Calculated properties

Task: estimate the DFT (r2SCAN) result for aluminum in place of an nickel atom in amorphous Ni60Nb40 (averaged over the different sites) (remark: not checked against measurements; a learned potential made the glass; only 1 site gave a value; sites were chosen for an easy hop of the host's atom).
Answer: impurity–vacancy binding energy with a neighboring V_Ni (positive values mean attraction) 0.01 eV and Em into a neighbouring V_Ni 0.10 eV

Q: What does PBEsol on r2SCAN geometries give for iridium in place of an nickel atom in amorphous Ni50Zr50 (averaged over the different sites) (remark: not checked against measurements; a learned potential made the glass; only 2 sites gave a value; sites were chosen for an easy hop of the host's atom)?
A: The impurity–vacancy binding energy with a neighboring V_Ni (positive values mean attraction) is 0.04 eV and the Em into a neighbouring V_Ni is 0.39 eV.

Q: What does RPBE on r2SCAN geometries give for aluminum in place of an nickel atom in amorphous Ni50Zr50 (averaged over the different sites) (remark: not checked against measurements; a learned potential made the glass; some hops differ from the host atom's; only 2 sites gave a value; sites were chosen for an easy hop of the host's atom)?
A: The impurity–vacancy binding energy with a neighboring V_Ni (positive values mean attraction) is 0.16 eV.